{"compound": "cubic In₂O₃", "system": "substitutional Ge impurity at the In site (Ge_In), In(S₆) site, q = +1, without phonon-carrier scattering, n_def = 1e20 cm⁻³", "method": "HSE06 (partly with r2SCAN force constants) + T-matrix and Boltzmann transport", "remark": "the same calculation in r2SCAN missed its lab check on dopants that give free carriers; the defect's scattering is probably a little low", "mode-averaged phonon-defect scattering rate at 0.5 THz with only the interatomic force constants (IFCs) perturbed [ns⁻¹]": 0.0043, "mode-averaged phonon-defect scattering rate at 1 THz with only the interatomic force constants (IFCs) perturbed [ns⁻¹]": 0.062, "mode-averaged phonon-defect scattering rate at 1.5 THz with only the interatomic force constants (IFCs) perturbed [ns⁻¹]": 0.32, "mode-averaged phonon-defect scattering rate at 2 THz with only the interatomic force constants (IFCs) perturbed [ns⁻¹]": 1.2, "mode-averaged phonon-defect scattering rate at 3 THz with only the interatomic force constants (IFCs) perturbed [ns⁻¹]": 13, "mode-averaged phonon-defect scattering rate at 4 THz with only the interatomic force constants (IFCs) perturbed [ns⁻¹]": 33}
{"compound": "periclase (MgO)", "system": "substitutional As impurity at the O site (As_O), 1 × 10²⁰ cm⁻³ neutral defects, each with 1 unpaired spin", "method": "PBEsol (partly with r2SCAN force constants) + T-matrix and Boltzmann transport", "remark": "the same calculation in r2SCAN missed its lab check; leaves out scattering by the defect's spin or reorientation; sensitive to a small gap between the defect's levels", "mode-averaged phonon-defect scattering rate at 2 THz with only the interatomic force constants (IFCs) perturbed [ns⁻¹]": 2.7, "mode-averaged phonon-defect scattering rate at 3 THz with only the interatomic force constants (IFCs) perturbed [ns⁻¹]": 21, "mode-averaged phonon-defect scattering rate at 4 THz with only the interatomic force constants (IFCs) perturbed [ns⁻¹]": 100, "mode-averaged phonon-defect scattering rate at 6 THz with only the interatomic force constants (IFCs) perturbed [ns⁻¹]": 420, "mode-averaged phonon-defect scattering rate at 8 THz with only the interatomic force constants (IFCs) perturbed [ns⁻¹]": 190, "mode-averaged phonon-defect scattering rate at 12 THz with only the interatomic force constants (IFCs) perturbed [ns⁻¹]": 280}
{"compound": "zincblende GeSi", "system": "substitutional Hf impurity at the Ge site (Hf_Ge), ordered configuration, 1×10²⁰ cm⁻³ neutral defects, Hf displaced from the lattice site on relaxation", "method": "r2SCAN + T-matrix and Boltzmann transport", "remark": "this method missed its lab check; the real, disordered material conducts heat much less well", "mode-averaged phonon-defect scattering rate at 0.5 THz with only the interatomic force constants (IFCs) perturbed [ns⁻¹]": 0.060, "mode-averaged phonon-defect scattering rate at 1 THz with only the interatomic force constants (IFCs) perturbed [ns⁻¹]": 1.2, "mode-averaged phonon-defect scattering rate at 1.5 THz with only the interatomic force constants (IFCs) perturbed [ns⁻¹]": 12, "mode-averaged phonon-defect scattering rate at 2 THz with only the interatomic force constants (IFCs) perturbed [ns⁻¹]": 95, "mode-averaged phonon-defect scattering rate at 3 THz with only the interatomic force constants (IFCs) perturbed [ns⁻¹]": 99, "mode-averaged phonon-defect scattering rate at 4 THz with only the interatomic force constants (IFCs) perturbed [ns⁻¹]": 64}
{"compound": "diamond cubic Si", "system": "Nb on a lattice site (Nb_Si), off-centre Nb configuration, q = +1, n_def = 1 × 10^20 cm^-3, phonon–electron scattering omitted", "method": "PBEsol (partly with r2SCAN force constants) + T-matrix and Boltzmann transport", "remark": "the same calculation in r2SCAN missed its lab check on dopants that give free carriers; from a small supercell, whose images affect the defect strongly", "mode-averaged phonon-defect scattering rate at 1 THz with only the interatomic force constants (IFCs) perturbed [ns⁻¹]": 0.24, "mode-averaged phonon-defect scattering rate at 1.5 THz with only the interatomic force constants (IFCs) perturbed [ns⁻¹]": 1.3, "mode-averaged phonon-defect scattering rate at 2 THz with only the interatomic force constants (IFCs) perturbed [ns⁻¹]": 5.1, "mode-averaged phonon-defect scattering rate at 3 THz with only the interatomic force constants (IFCs) perturbed [ns⁻¹]": 110, "mode-averaged phonon-defect scattering rate at 4 THz with only the interatomic force constants (IFCs) perturbed [ns⁻¹]": 130, "mode-averaged phonon-defect scattering rate at 6 THz with only the interatomic force constants (IFCs) perturbed [ns⁻¹]": 120}
{"compound": "cubic InP", "space_group": "F4̄3m, cubic", "system": "substitutional B impurity at the P site (B_P), defect charge -2, concentration 1e20 cm⁻³, carrier-phonon scattering not included", "method": "r2SCAN + T-matrix and Boltzmann transport", "remark": "this method missed its lab check on dopants that give free carriers; the defect's scattering is probably a little low", "mode-averaged phonon-defect scattering rate at 0.5 THz with only the interatomic force constants (IFCs) perturbed [ns⁻¹]": 0.0047, "mode-averaged phonon-defect scattering rate at 1 THz with only the interatomic force constants (IFCs) perturbed [ns⁻¹]": 0.17, "mode-averaged phonon-defect scattering rate at 1.5 THz with only the interatomic force constants (IFCs) perturbed [ns⁻¹]": 6.6, "mode-averaged phonon-defect scattering rate at 2 THz with only the interatomic force constants (IFCs) perturbed [ns⁻¹]": 41, "mode-averaged phonon-defect scattering rate at 3 THz with only the interatomic force constants (IFCs) perturbed [ns⁻¹]": 32}
{"compound": "wurtzite GaN", "system": "substitutional P impurity at the Ga site (P_Ga), defect charge +2, concentration 1e20 cm⁻³, carrier-phonon scattering not included", "method": "PBEsol (partly with r2SCAN force constants) + T-matrix and Boltzmann transport", "remark": "the same calculation in r2SCAN missed its lab check on dopants that give free carriers; the defect's scattering is probably a little low", "mode-averaged phonon-defect scattering rate at 1 THz with only the interatomic force constants (IFCs) perturbed [ns⁻¹]": 0.011, "mode-averaged phonon-defect scattering rate at 1.5 THz with only the interatomic force constants (IFCs) perturbed [ns⁻¹]": 0.066, "mode-averaged phonon-defect scattering rate at 2 THz with only the interatomic force constants (IFCs) perturbed [ns⁻¹]": 0.26, "mode-averaged phonon-defect scattering rate at 3 THz with only the interatomic force constants (IFCs) perturbed [ns⁻¹]": 2.3, "mode-averaged phonon-defect scattering rate at 4 THz with only the interatomic force constants (IFCs) perturbed [ns⁻¹]": 16, "mode-averaged phonon-defect scattering rate at 6 THz with only the interatomic force constants (IFCs) perturbed [ns⁻¹]": 58}
{"compound": "B3 AlP", "system": "substitutional Co impurity at the Al site (Co_Al), charge state -1, 3 unpaired electrons, free-carrier scattering neglected, defect concentration 1 × 10²⁰ cm⁻³", "method": "PBEsol (partly with r2SCAN force constants) + T-matrix and Boltzmann transport", "remark": "the same calculation in r2SCAN missed its lab check on dopants that give free carriers; the defect's scattering is probably a little low; leaves out scattering by the defect's spin or reorientation", "mode-averaged phonon-defect scattering rate at 1 THz with only the interatomic force constants (IFCs) perturbed [ns⁻¹]": 0.017, "mode-averaged phonon-defect scattering rate at 1.5 THz with only the interatomic force constants (IFCs) perturbed [ns⁻¹]": 0.11, "mode-averaged phonon-defect scattering rate at 2 THz with only the interatomic force constants (IFCs) perturbed [ns⁻¹]": 0.42, "mode-averaged phonon-defect scattering rate at 3 THz with only the interatomic force constants (IFCs) perturbed [ns⁻¹]": 4.0, "mode-averaged phonon-defect scattering rate at 4 THz with only the interatomic force constants (IFCs) perturbed [ns⁻¹]": 19, "mode-averaged phonon-defect scattering rate at 6 THz with only the interatomic force constants (IFCs) perturbed [ns⁻¹]": 25}
{"compound": "alpha-Al2O3", "space_group": "R-3c", "system": "Si on Al's site, charge -1, no free-carrier scattering, 1e20 defects/cm³", "method": "r2SCAN + T-matrix and Boltzmann transport", "remark": "this method missed its lab check on dopants that give free carriers; the defect's scattering is probably a little low", "mode-averaged phonon-defect scattering rate at 2 THz with only the interatomic force constants (IFCs) perturbed [ns⁻¹]": 1.4, "mode-averaged phonon-defect scattering rate at 3 THz with only the interatomic force constants (IFCs) perturbed [ns⁻¹]": 8.7, "mode-averaged phonon-defect scattering rate at 4 THz with only the interatomic force constants (IFCs) perturbed [ns⁻¹]": 45, "mode-averaged phonon-defect scattering rate at 6 THz with only the interatomic force constants (IFCs) perturbed [ns⁻¹]": 240, "mode-averaged phonon-defect scattering rate at 8 THz with only the interatomic force constants (IFCs) perturbed [ns⁻¹]": 190, "mode-averaged phonon-defect scattering rate at 12 THz with only the interatomic force constants (IFCs) perturbed [ns⁻¹]": 190}
{"compound": "zincblende GaAs", "space_group": "F4̄3m, cubic", "system": "substitutional Y impurity at the Ga site (Y_Ga), neutral point defects, number density 1·10²⁰ cm⁻³", "method": "HSE06 (partly with r2SCAN force constants) + T-matrix and Boltzmann transport", "remark": "the same calculation in r2SCAN missed its lab check; from a small supercell, whose images affect the defect strongly", "mode-averaged phonon-defect scattering rate at 0.5 THz with only the interatomic force constants (IFCs) perturbed [ns⁻¹]": 0.14, "mode-averaged phonon-defect scattering rate at 1 THz with only the interatomic force constants (IFCs) perturbed [ns⁻¹]": 3.8, "mode-averaged phonon-defect scattering rate at 1.5 THz with only the interatomic force constants (IFCs) perturbed [ns⁻¹]": 140, "mode-averaged phonon-defect scattering rate at 2 THz with only the interatomic force constants (IFCs) perturbed [ns⁻¹]": 110, "mode-averaged phonon-defect scattering rate at 3 THz with only the interatomic force constants (IFCs) perturbed [ns⁻¹]": 48, "mode-averaged phonon-defect scattering rate at 4 THz with only the interatomic force constants (IFCs) perturbed [ns⁻¹]": 3.7}
{"compound": "zincblende SiC", "system": "substitutional Se impurity at the C site (Se_C), net charge +1, 1 unpaired e⁻, 1E20 defects/cc, free-carrier scattering omitted", "method": "PBEsol (partly with r2SCAN force constants) + T-matrix and Boltzmann transport", "remark": "the same calculation in r2SCAN missed its lab check on dopants that give free carriers; the defect's scattering is probably a little low; leaves out scattering by the defect's spin or reorientation", "mode-averaged phonon-defect scattering rate at 2 THz with only the interatomic force constants (IFCs) perturbed [ns⁻¹]": 0.056, "mode-averaged phonon-defect scattering rate at 3 THz with only the interatomic force constants (IFCs) perturbed [ns⁻¹]": 0.35, "mode-averaged phonon-defect scattering rate at 4 THz with only the interatomic force constants (IFCs) perturbed [ns⁻¹]": 1.5, "mode-averaged phonon-defect scattering rate at 6 THz with only the interatomic force constants (IFCs) perturbed [ns⁻¹]": 21, "mode-averaged phonon-defect scattering rate at 8 THz with only the interatomic force constants (IFCs) perturbed [ns⁻¹]": 120, "mode-averaged phonon-defect scattering rate at 12 THz with only the interatomic force constants (IFCs) perturbed [ns⁻¹]": 59}
{"compound": "rutile GeO2", "space_group": "P42/mnm", "system": "P on Ge's site, charge +1, no free-carrier scattering, 1e20 defects/cm³", "method": "HSE06 (partly with r2SCAN force constants) + T-matrix and Boltzmann transport", "remark": "the same calculation in r2SCAN missed its lab check on dopants that give free carriers; the defect's scattering is probably a little low", "mode-averaged phonon-defect scattering rate at 1.5 THz with only the interatomic force constants (IFCs) perturbed [ns⁻¹]": 0.11, "mode-averaged phonon-defect scattering rate at 2 THz with only the interatomic force constants (IFCs) perturbed [ns⁻¹]": 0.35, "mode-averaged phonon-defect scattering rate at 3 THz with only the interatomic force constants (IFCs) perturbed [ns⁻¹]": 2.3, "mode-averaged phonon-defect scattering rate at 4 THz with only the interatomic force constants (IFCs) perturbed [ns⁻¹]": 11, "mode-averaged phonon-defect scattering rate at 6 THz with only the interatomic force constants (IFCs) perturbed [ns⁻¹]": 56, "mode-averaged phonon-defect scattering rate at 8 THz with only the interatomic force constants (IFCs) perturbed [ns⁻¹]": 62}
{"compound": "zinc-blende GaSb", "space_group": "F-43m", "system": "Zn on Ga's site, charge -1, no free-carrier scattering, 1e20 defects/cm³", "method": "PBEsol (partly with r2SCAN force constants) + T-matrix and Boltzmann transport", "remark": "the same calculation in r2SCAN missed its lab check on dopants that give free carriers; the defect's scattering is probably a little low; the host's gap nearly or wholly closes in this functional", "mode-averaged phonon-defect scattering rate at 0.5 THz with only the interatomic force constants (IFCs) perturbed [ns⁻¹]": 0.011, "mode-averaged phonon-defect scattering rate at 1 THz with only the interatomic force constants (IFCs) perturbed [ns⁻¹]": 0.35, "mode-averaged phonon-defect scattering rate at 1.5 THz with only the interatomic force constants (IFCs) perturbed [ns⁻¹]": 5.9, "mode-averaged phonon-defect scattering rate at 2 THz with only the interatomic force constants (IFCs) perturbed [ns⁻¹]": 6.1, "mode-averaged phonon-defect scattering rate at 3 THz with only the interatomic force constants (IFCs) perturbed [ns⁻¹]": 0.45}
{"compound": "wurtzite AlN", "space_group": "P63mc", "system": "H on N's site, neutral, H relaxed off the site, like an interstitial beside a vacancy, 1e20 defects/cm³", "method": "HSE06 (partly with r2SCAN force constants) + T-matrix and Boltzmann transport", "remark": "the same calculation in r2SCAN missed its lab check", "mode-averaged phonon-defect scattering rate at 2 THz with only the interatomic force constants (IFCs) perturbed [ns⁻¹]": 2.0, "mode-averaged phonon-defect scattering rate at 3 THz with only the interatomic force constants (IFCs) perturbed [ns⁻¹]": 17, "mode-averaged phonon-defect scattering rate at 4 THz with only the interatomic force constants (IFCs) perturbed [ns⁻¹]": 140, "mode-averaged phonon-defect scattering rate at 6 THz with only the interatomic force constants (IFCs) perturbed [ns⁻¹]": 140, "mode-averaged phonon-defect scattering rate at 8 THz with only the interatomic force constants (IFCs) perturbed [ns⁻¹]": 100, "mode-averaged phonon-defect scattering rate at 12 THz with only the interatomic force constants (IFCs) perturbed [ns⁻¹]": 110}
{"compound": "monoclinic Ga₂O₃", "system": "substitutional In impurity at the Ga site (In_Ga), Ga(oct) site, charge state 0, [defect] = 1 × 10²⁰ cm⁻³", "method": "PBEsol (partly with r2SCAN force constants) + T-matrix and Boltzmann transport", "remark": "the same calculation in r2SCAN missed its lab check", "mode-averaged phonon-defect scattering rate at 1.5 THz with only the interatomic force constants (IFCs) perturbed [ns⁻¹]": 0.46, "mode-averaged phonon-defect scattering rate at 2 THz with only the interatomic force constants (IFCs) perturbed [ns⁻¹]": 1.9, "mode-averaged phonon-defect scattering rate at 3 THz with only the interatomic force constants (IFCs) perturbed [ns⁻¹]": 15, "mode-averaged phonon-defect scattering rate at 4 THz with only the interatomic force constants (IFCs) perturbed [ns⁻¹]": 20, "mode-averaged phonon-defect scattering rate at 6 THz with only the interatomic force constants (IFCs) perturbed [ns⁻¹]": 22}
{"compound": "monoclinic HfO₂", "system": "substitutional S impurity at the O site (S_O), 1 × 10²⁰ cm⁻³ of neutral defects on threefold O sites, S in a relaxed off-centre position", "method": "r2SCAN + T-matrix and Boltzmann transport", "remark": "this method missed its lab check; the host's anharmonic force constants fit less well than usual", "mode-averaged phonon-defect scattering rate at 1.5 THz with only the interatomic force constants (IFCs) perturbed [ns⁻¹]": 2.2, "mode-averaged phonon-defect scattering rate at 2 THz with only the interatomic force constants (IFCs) perturbed [ns⁻¹]": 9.2, "mode-averaged phonon-defect scattering rate at 3 THz with only the interatomic force constants (IFCs) perturbed [ns⁻¹]": 50, "mode-averaged phonon-defect scattering rate at 4 THz with only the interatomic force constants (IFCs) perturbed [ns⁻¹]": 63, "mode-averaged phonon-defect scattering rate at 6 THz with only the interatomic force constants (IFCs) perturbed [ns⁻¹]": 110, "mode-averaged phonon-defect scattering rate at 8 THz with only the interatomic force constants (IFCs) perturbed [ns⁻¹]": 120}
{"compound": "cubic BN", "system": "substitutional Y impurity at the B site (Y_B), neutral point defects, number density 1·10²⁰ cm⁻³", "method": "PBEsol (partly with r2SCAN force constants) + T-matrix and Boltzmann transport", "remark": "the same calculation in r2SCAN missed its lab check; from a small supercell, whose images affect the defect strongly", "mode-averaged phonon-defect scattering rate at 3 THz with only the interatomic force constants (IFCs) perturbed [ns⁻¹]": 1.9, "mode-averaged phonon-defect scattering rate at 4 THz with only the interatomic force constants (IFCs) perturbed [ns⁻¹]": 7.2, "mode-averaged phonon-defect scattering rate at 6 THz with only the interatomic force constants (IFCs) perturbed [ns⁻¹]": 80, "mode-averaged phonon-defect scattering rate at 8 THz with only the interatomic force constants (IFCs) perturbed [ns⁻¹]": 520, "mode-averaged phonon-defect scattering rate at 12 THz with only the interatomic force constants (IFCs) perturbed [ns⁻¹]": 190, "mode-averaged phonon-defect scattering rate at 16 THz with only the interatomic force constants (IFCs) perturbed [ns⁻¹]": 140}
{"compound": "zincblende AlSb", "system": "substitutional C impurity at the Sb site (C_Sb), defect charge -1, concentration 1e20 cm⁻³, carrier-phonon scattering not included", "method": "PBEsol (partly with r2SCAN force constants) + T-matrix and Boltzmann transport", "remark": "the same calculation in r2SCAN missed its lab check on dopants that give free carriers; the defect's scattering is probably a little low", "mode-averaged phonon-defect scattering rate at 0.5 THz with only the interatomic force constants (IFCs) perturbed [ns⁻¹]": 0.029, "mode-averaged phonon-defect scattering rate at 1 THz with only the interatomic force constants (IFCs) perturbed [ns⁻¹]": 0.97, "mode-averaged phonon-defect scattering rate at 1.5 THz with only the interatomic force constants (IFCs) perturbed [ns⁻¹]": 17, "mode-averaged phonon-defect scattering rate at 2 THz with only the interatomic force constants (IFCs) perturbed [ns⁻¹]": 97, "mode-averaged phonon-defect scattering rate at 3 THz with only the interatomic force constants (IFCs) perturbed [ns⁻¹]": 120}
{"compound": "zincblende InAs", "system": "substitutional Ti impurity at the In site (Ti_In), defect charge +1, concentration 1e20 cm⁻³, carrier-phonon scattering not included", "method": "HSE06 (partly with r2SCAN force constants) + T-matrix and Boltzmann transport", "remark": "the same calculation in r2SCAN missed its lab check on dopants that give free carriers; the defect's scattering is probably a little low", "mode-averaged phonon-defect scattering rate at 0.5 THz with only the interatomic force constants (IFCs) perturbed [ns⁻¹]": 0.091, "mode-averaged phonon-defect scattering rate at 1 THz with only the interatomic force constants (IFCs) perturbed [ns⁻¹]": 2.8, "mode-averaged phonon-defect scattering rate at 1.5 THz with only the interatomic force constants (IFCs) perturbed [ns⁻¹]": 21, "mode-averaged phonon-defect scattering rate at 2 THz with only the interatomic force constants (IFCs) perturbed [ns⁻¹]": 52}
{"compound": "3C-GaP", "system": "substitutional Cu impurity at the Ga site (Cu_Ga), defect charge -2, concentration 1e20 cm⁻³, carrier-phonon scattering not included", "method": "HSE06 (partly with r2SCAN force constants) + T-matrix and Boltzmann transport", "remark": "the same calculation in r2SCAN missed its lab check on dopants that give free carriers; the defect's scattering is probably a little low; the change in the bonds probably reaches beyond the atoms calculated", "mode-averaged phonon-defect scattering rate at 0.5 THz with only the interatomic force constants (IFCs) perturbed [ns⁻¹]": 0.0037, "mode-averaged phonon-defect scattering rate at 1 THz with only the interatomic force constants (IFCs) perturbed [ns⁻¹]": 0.064, "mode-averaged phonon-defect scattering rate at 1.5 THz with only the interatomic force constants (IFCs) perturbed [ns⁻¹]": 0.40, "mode-averaged phonon-defect scattering rate at 2 THz with only the interatomic force constants (IFCs) perturbed [ns⁻¹]": 2.1, "mode-averaged phonon-defect scattering rate at 3 THz with only the interatomic force constants (IFCs) perturbed [ns⁻¹]": 27}
{"compound": "zincblende BP", "system": "substitutional F impurity at the P site (F_P), 1×10²⁰ defects per cm³ in the +1 charge state, 1 unpaired spin each, F displaced from the lattice site, without phonon-carrier scattering", "method": "r2SCAN + T-matrix and Boltzmann transport", "remark": "this method missed its lab check on dopants that give free carriers; leaves out scattering by the defect's spin or reorientation", "mode-averaged phonon-defect scattering rate at 1.5 THz with only the interatomic force constants (IFCs) perturbed [ns⁻¹]": 0.35, "mode-averaged phonon-defect scattering rate at 2 THz with only the interatomic force constants (IFCs) perturbed [ns⁻¹]": 1.3, "mode-averaged phonon-defect scattering rate at 3 THz with only the interatomic force constants (IFCs) perturbed [ns⁻¹]": 27, "mode-averaged phonon-defect scattering rate at 4 THz with only the interatomic force constants (IFCs) perturbed [ns⁻¹]": 120, "mode-averaged phonon-defect scattering rate at 6 THz with only the interatomic force constants (IFCs) perturbed [ns⁻¹]": 140, "mode-averaged phonon-defect scattering rate at 8 THz with only the interatomic force constants (IFCs) perturbed [ns⁻¹]": 150}
{"compound": "zincite (ZnO)", "system": "substitutional Ge impurity at the Zn site (Ge_Zn), defect charge +2, concentration 1e20 cm⁻³, carrier-phonon scattering not included", "method": "HSE06 (partly with r2SCAN force constants) + T-matrix and Boltzmann transport", "remark": "the same calculation in r2SCAN missed its lab check on dopants that give free carriers; the defect's scattering is probably a little low", "mode-averaged phonon-defect scattering rate at 1.5 THz with only the interatomic force constants (IFCs) perturbed [ns⁻¹]": 0.98, "mode-averaged phonon-defect scattering rate at 2 THz with only the interatomic force constants (IFCs) perturbed [ns⁻¹]": 3.4, "mode-averaged phonon-defect scattering rate at 3 THz with only the interatomic force constants (IFCs) perturbed [ns⁻¹]": 44, "mode-averaged phonon-defect scattering rate at 4 THz with only the interatomic force constants (IFCs) perturbed [ns⁻¹]": 60}
{"compound": "β-Si3N4", "space_group": "P63/m", "system": "Fe on Si's site, charge -2, 4 unpaired electrons, no free-carrier scattering, 1e20 defects/cm³", "method": "PBEsol (partly with r2SCAN force constants) + T-matrix and Boltzmann transport", "remark": "the same calculation in r2SCAN missed its lab check on dopants that give free carriers; the defect's scattering is probably a little low; leaves out scattering by the defect's spin or reorientation; this method makes the pure crystal's conductivity far too high; sensitive to a small gap between the defect's levels", "mode-averaged phonon-defect scattering rate at 2 THz with only the interatomic force constants (IFCs) perturbed [ns⁻¹]": 1.7, "mode-averaged phonon-defect scattering rate at 3 THz with only the interatomic force constants (IFCs) perturbed [ns⁻¹]": 21, "mode-averaged phonon-defect scattering rate at 4 THz with only the interatomic force constants (IFCs) perturbed [ns⁻¹]": 140, "mode-averaged phonon-defect scattering rate at 6 THz with only the interatomic force constants (IFCs) perturbed [ns⁻¹]": 220, "mode-averaged phonon-defect scattering rate at 8 THz with only the interatomic force constants (IFCs) perturbed [ns⁻¹]": 180, "mode-averaged phonon-defect scattering rate at 12 THz with only the interatomic force constants (IFCs) perturbed [ns⁻¹]": 130}
{"compound": "rhombohedral GaInZnO₄", "space_group": "R3m, rhombohedral", "system": "substitutional Al impurity at the Ga site (Al_Ga), modeled as ordered, uncharged defects at 1E20/cm³", "method": "r2SCAN + T-matrix and Boltzmann transport", "remark": "this method missed its lab check; the real, disordered material conducts heat much less well", "mode-averaged phonon-defect scattering rate at 0.5 THz with only the interatomic force constants (IFCs) perturbed [ns⁻¹]": 0.00072, "mode-averaged phonon-defect scattering rate at 1 THz with only the interatomic force constants (IFCs) perturbed [ns⁻¹]": 0.011, "mode-averaged phonon-defect scattering rate at 1.5 THz with only the interatomic force constants (IFCs) perturbed [ns⁻¹]": 0.056, "mode-averaged phonon-defect scattering rate at 2 THz with only the interatomic force constants (IFCs) perturbed [ns⁻¹]": 0.23, "mode-averaged phonon-defect scattering rate at 3 THz with only the interatomic force constants (IFCs) perturbed [ns⁻¹]": 5.0, "mode-averaged phonon-defect scattering rate at 4 THz with only the interatomic force constants (IFCs) perturbed [ns⁻¹]": 1.4}
{"compound": "cubic diamond (C)", "system": "Pt on a lattice site (Pt_C), charge state -1, 3 unpaired electrons, free-carrier scattering neglected, defect concentration 1 × 10²⁰ cm⁻³", "method": "HSE06 (partly with r2SCAN force constants) + T-matrix and Boltzmann transport", "remark": "the same calculation in r2SCAN missed its lab check on dopants that give free carriers; leaves out scattering by the defect's spin or reorientation; from a small supercell, whose images affect the defect strongly", "mode-averaged phonon-defect scattering rate at 4 THz with only the interatomic force constants (IFCs) perturbed [ns⁻¹]": 0.20, "mode-averaged phonon-defect scattering rate at 6 THz with only the interatomic force constants (IFCs) perturbed [ns⁻¹]": 1.0, "mode-averaged phonon-defect scattering rate at 8 THz with only the interatomic force constants (IFCs) perturbed [ns⁻¹]": 3.7, "mode-averaged phonon-defect scattering rate at 12 THz with only the interatomic force constants (IFCs) perturbed [ns⁻¹]": 40, "mode-averaged phonon-defect scattering rate at 16 THz with only the interatomic force constants (IFCs) perturbed [ns⁻¹]": 190, "mode-averaged phonon-defect scattering rate at 24 THz with only the interatomic force constants (IFCs) perturbed [ns⁻¹]": 110}